Simulation summary

Compound & Space group & Functional & Formation energy per atom [eV per atom] \\
\hline
Mg$_{3}$Ni$_{2}$Rh & No. 123 & MACE-MPA-0 (machine-learned potential) & -0.27 \\